Relaxed structures from a DFT study of the etch step (*Ge)2(*GeH)GeH + Br(g) → (*Ge)2(*GeH)Ge• + HBr(g) (Br• taking H) on Ge(100)-(2×1), with one H on each dimer atom

They can include metastable forms, forms that only their symmetry keeps from distorting, and reference structures, such as a clean host or a free molecule. Many lattices were held, and may come from another functional. Learned potentials proposed many of the starting structures, and made any amorphous part.

A slab (1 Br, 56 Ge and 24 H atoms, net moment 1 μB), relaxed in r2SCAN+rVV10 with the first 32 atoms held:
81
Lattice="11.3135 0 0 0 11.3135 0 0 0 27.5" pbc="T T F"
H 3.677 0.849 6.007
H 9.331 0.846 6
H 4.808 1.98 6.007
H 10.467 1.982 6
H 0.846 3.674 6
H 6.505 3.677 6.007
H 1.982 4.811 6
H 7.637 4.808 6.007
H 3.674 6.503 6
H 9.334 6.505 6.007
H 4.811 7.639 6
H 10.465 7.637 6.007
H 0.849 9.334 6.007
H 6.503 9.331 6
H 1.98 10.465 6.007
H 7.639 10.467 6
Ge 2.828 0 6.937
Ge 8.485 0 6.937
Ge 0 2.828 6.937
Ge 5.657 2.828 6.937
Ge 2.828 5.657 6.937
Ge 8.485 5.657 6.937
Ge 0 8.485 6.937
Ge 5.657 8.485 6.937
Ge 1.414 1.414 8.352
Ge 7.071 1.414 8.352
Ge 4.243 4.243 8.352
Ge 9.899 4.243 8.352
Ge 1.414 7.071 8.352
Ge 7.071 7.071 8.352
Ge 4.243 9.899 8.352
Ge 9.899 9.899 8.352
Ge 11.29 0.023 9.762
Ge 8.51 2.804 9.764
Ge 2.807 2.852 9.763
Ge 0.021 5.633 9.762
Ge 5.631 5.682 9.762
Ge 2.85 8.464 9.762
Ge 8.466 8.504 9.766
Ge 5.682 11.29 9.76
Ge 4.239 1.409 11.09
Ge 7.069 4.244 11.089
Ge 9.904 7.073 11.102
Ge 1.412 9.897 11.092
Ge 9.902 1.414 11.265
Ge 1.415 4.245 11.262
Ge 4.241 7.071 11.264
Ge 7.073 9.899 11.261
Ge 5.669 2.82 12.454
Ge 8.488 5.643 12.464
Ge 0.011 8.481 12.469
Ge 2.826 11.31 12.456
Ge 0.007 2.829 12.723
Ge 2.824 5.664 12.731
Ge 5.65 8.491 12.723
Ge 8.49 11.307 12.723
Ge 1.498 1.333 14.014
Ge 6.994 1.482 14.019
Ge 4.314 4.155 14.007
Ge 9.835 4.324 14.026
Ge 7.148 7.004 14.021
Ge 1.344 7.159 14.044
Ge 9.986 9.82 14.019
Ge 4.159 9.985 14.02
Ge 5.127 0.529 15.282
Ge 3.359 2.294 15.279
Ge 7.976 3.339 15.278
Ge 6.198 5.113 15.255
Ge 10.791 6.189 15.295
Ge 9.022 7.957 15.281
Ge 2.299 9.035 15.296
Ge 0.528 10.794 15.282
H 5.51 0.147 16.73
H 2.977 2.677 16.723
H 8.34 2.966 16.733
H 11.156 5.806 16.746
H 8.628 8.34 16.726
H 0.142 11.182 16.728
H 2.676 8.691 16.75
H 4.743 5.562 16.884
Br 3.542 5.82 17.705

A slab (1 Br, 56 Ge and 24 H atoms, net moment 1 μB), relaxed in r2SCAN+rVV10 with the first 32 atoms held:
81
Lattice="11.3135 0 0 0 11.3135 0 0 0 27.5" pbc="T T F"
H 3.677 0.849 6.007
H 9.331 0.846 6
H 4.808 1.98 6.007
H 10.467 1.982 6
H 0.846 3.674 6
H 6.505 3.677 6.007
H 1.982 4.811 6
H 7.637 4.808 6.007
H 3.674 6.503 6
H 9.334 6.505 6.007
H 4.811 7.639 6
H 10.465 7.637 6.007
H 0.849 9.334 6.007
H 6.503 9.331 6
H 1.98 10.465 6.007
H 7.639 10.467 6
Ge 2.828 0 6.937
Ge 8.485 0 6.937
Ge 0 2.828 6.937
Ge 5.657 2.828 6.937
Ge 2.828 5.657 6.937
Ge 8.485 5.657 6.937
Ge 0 8.485 6.937
Ge 5.657 8.485 6.937
Ge 1.414 1.414 8.352
Ge 7.071 1.414 8.352
Ge 4.243 4.243 8.352
Ge 9.899 4.243 8.352
Ge 1.414 7.071 8.352
Ge 7.071 7.071 8.352
Ge 4.243 9.899 8.352
Ge 9.899 9.899 8.352
Ge 11.291 0.023 9.768
Ge 2.808 2.847 9.769
Ge 8.506 2.81 9.769
Ge 0.021 5.634 9.768
Ge 5.634 5.682 9.765
Ge 2.847 8.469 9.767
Ge 8.466 8.503 9.767
Ge 5.678 11.29 9.765
Ge 4.233 1.397 11.108
Ge 7.079 4.259 11.107
Ge 9.889 7.063 11.112
Ge 1.423 9.909 11.112
Ge 9.893 1.41 11.267
Ge 1.421 4.248 11.267
Ge 4.255 7.089 11.261
Ge 7.058 9.885 11.261
Ge 5.657 2.828 12.45
Ge 8.443 5.7 12.504
Ge 0 8.486 12.465
Ge 2.869 11.27 12.505
Ge 0 2.829 12.726
Ge 2.844 5.676 12.735
Ge 8.468 11.297 12.736
Ge 5.656 8.486 12.774
Ge 1.499 1.326 14.005
Ge 6.977 1.488 14.011
Ge 4.334 4.169 14.009
Ge 9.813 4.332 14.005
Ge 1.345 7.166 14.025
Ge 9.965 9.804 14.023
Ge 7.108 7.027 14.185
Ge 4.202 9.941 14.188
Ge 5.114 0.588 15.343
Ge 3.338 2.332 15.279
Ge 7.971 3.329 15.279
Ge 6.193 5.069 15.34
Ge 10.815 6.168 15.286
Ge 0.495 10.804 15.286
Ge 9.063 7.939 15.353
Ge 2.245 9.032 15.354
Br 5.653 8.484 16.342
H 2.929 2.751 16.709
H 8.381 2.912 16.71
H 11.228 5.752 16.716
H 0.081 11.221 16.716
H 5.521 0.315 16.802
H 5.789 5.344 16.793
H 8.79 8.343 16.812
H 2.52 8.628 16.814

A slab (1 Br, 56 Ge and 24 H atoms, net moment 1 μB), relaxed in r2SCAN+rVV10 with the first 32 atoms held:
81
Lattice="11.3135 0 0 0 11.3135 0 0 0 27.5" pbc="T T F"
H 3.677 0.849 6.007
H 9.331 0.846 6
H 4.808 1.98 6.007
H 10.467 1.982 6
H 0.846 3.674 6
H 6.505 3.677 6.007
H 1.982 4.811 6
H 7.637 4.808 6.007
H 3.674 6.503 6
H 9.334 6.505 6.007
H 4.811 7.639 6
H 10.465 7.637 6.007
H 0.849 9.334 6.007
H 6.503 9.331 6
H 1.98 10.465 6.007
H 7.639 10.467 6
Ge 2.828 0 6.937
Ge 8.485 0 6.937
Ge 0 2.828 6.937
Ge 5.657 2.828 6.937
Ge 2.828 5.657 6.937
Ge 8.485 5.657 6.937
Ge 0 8.485 6.937
Ge 5.657 8.485 6.937
Ge 1.414 1.414 8.352
Ge 7.071 1.414 8.352
Ge 4.243 4.243 8.352
Ge 9.899 4.243 8.352
Ge 1.414 7.071 8.352
Ge 7.071 7.071 8.352
Ge 4.243 9.899 8.352
Ge 9.899 9.899 8.352
Ge 11.285 0.023 9.768
Ge 2.816 2.849 9.772
Ge 8.496 2.808 9.773
Ge 0.029 5.633 9.768
Ge 5.634 5.669 9.771
Ge 2.853 8.455 9.769
Ge 8.46 8.516 9.769
Ge 5.679 11.301 9.771
Ge 4.256 1.428 11.118
Ge 7.057 4.231 11.12
Ge 9.904 7.076 11.08
Ge 1.415 9.898 11.081
Ge 9.887 1.412 11.267
Ge 1.421 4.237 11.267
Ge 4.243 7.058 11.268
Ge 7.067 9.909 11.268
Ge 8.488 5.663 12.456
Ge 0.002 8.487 12.464
Ge 2.829 11.312 12.46
Ge 5.656 2.828 12.552
Ge 11.311 2.824 12.728
Ge 5.656 8.483 12.729
Ge 8.467 0.015 12.77
Ge 2.842 5.637 12.768
Ge 1.502 1.34 14.004
Ge 9.807 4.314 14
Ge 7.137 6.972 14.007
Ge 1.332 7.151 14.02
Ge 9.979 9.816 14.022
Ge 4.174 9.992 14.008
Ge 6.987 1.494 14.134
Ge 4.318 4.156 14.134
Ge 10.774 6.178 15.286
Ge 9.007 7.94 15.285
Ge 2.305 9.025 15.285
Ge 0.538 10.787 15.288
Ge 5.096 0.515 15.409
Ge 3.33 2.269 15.405
Ge 7.977 3.384 15.4
Ge 6.208 5.133 15.406
H 11.164 5.79 16.73
H 8.625 8.331 16.73
H 2.69 8.635 16.729
H 0.151 11.175 16.732
H 2.71 2.592 16.772
H 8.599 3.066 16.767
H 5.895 5.765 16.763
H 5.417 11.204 16.775
Br 5.653 2.832 17.482

A slab (1 Br, 56 Ge and 24 H atoms, net moment 1 μB), relaxed in r2SCAN+rVV10 with the first 32 atoms held:
81
Lattice="11.3135 0 0 0 11.3135 0 0 0 25" pbc="T T F"
H 3.677 0.849 6.007
H 9.331 0.846 6
H 4.808 1.98 6.007
H 10.467 1.982 6
H 0.846 3.674 6
H 6.505 3.677 6.007
H 1.982 4.811 6
H 7.637 4.808 6.007
H 3.674 6.503 6
H 9.334 6.505 6.007
H 4.811 7.639 6
H 10.465 7.637 6.007
H 0.849 9.334 6.007
H 6.503 9.331 6
H 1.98 10.465 6.007
H 7.639 10.467 6
Ge 2.828 0 6.937
Ge 8.485 0 6.937
Ge 0 2.828 6.937
Ge 5.657 2.828 6.937
Ge 2.828 5.657 6.937
Ge 8.485 5.657 6.937
Ge 0 8.485 6.937
Ge 5.657 8.485 6.937
Ge 1.414 1.414 8.352
Ge 7.071 1.414 8.352
Ge 4.243 4.243 8.352
Ge 9.899 4.243 8.352
Ge 1.414 7.071 8.352
Ge 7.071 7.071 8.352
Ge 4.243 9.899 8.352
Ge 9.899 9.899 8.352
Ge 11.292 0.021 9.766
Ge 8.51 2.804 9.768
Ge 2.807 2.852 9.766
Ge 0.02 5.634 9.766
Ge 5.636 5.678 9.765
Ge 2.852 8.461 9.765
Ge 8.463 8.505 9.766
Ge 5.679 11.292 9.763
Ge 4.242 1.415 11.094
Ge 7.071 4.243 11.098
Ge 9.9 7.073 11.099
Ge 1.415 9.897 11.093
Ge 9.902 1.412 11.268
Ge 1.415 4.244 11.263
Ge 4.244 7.069 11.265
Ge 7.07 9.898 11.261
Ge 2.828 0 12.457
Ge 5.668 2.825 12.467
Ge 8.488 5.645 12.47
Ge 0.005 8.483 12.466
Ge 0.007 2.828 12.728
Ge 2.823 5.664 12.734
Ge 5.651 8.491 12.727
Ge 8.487 11.305 12.727
Ge 1.499 1.332 14.018
Ge 6.994 1.481 14.026
Ge 4.311 4.159 14.017
Ge 9.832 4.321 14.029
Ge 7.146 7.002 14.027
Ge 1.334 7.157 14.039
Ge 9.982 9.815 14.021
Ge 4.155 9.982 14.022
Ge 5.126 0.526 15.29
Ge 3.359 2.294 15.287
Ge 7.979 3.334 15.284
Ge 6.2 5.109 15.26
Ge 10.785 6.186 15.299
Ge 9.018 7.955 15.286
Ge 2.295 9.026 15.297
Ge 0.525 10.79 15.286
H 5.505 0.139 16.738
H 2.973 2.682 16.729
H 8.351 2.965 16.738
H 8.621 8.341 16.729
H 2.676 8.667 16.747
H 0.139 11.178 16.732
H 11.153 5.804 16.75
H 4.891 5.557 16.956
Br 3.766 5.823 17.886
